We ran r2SCAN on an In atom (bonded to 5 O; 3.85 Å from the defect) at interstitial H (charge +1; as a hydroxyl; nearest metals Ga at 2.4 Å, Zn at 2.5 Å, In at 2.9 Å, Zn at 2.9 Å and Zn at 3.0 Å) in low-density amorphous structure of InGaZnO4 at 5.24 grams per cubic centimetre (remark: such values missed their lab check, which had only other elements; a learned potential made the glass; includes a lasting rearrangement of the glass) and found that its C_Q(¹¹⁵In) is 195 MHz and its ηQ is 0.76.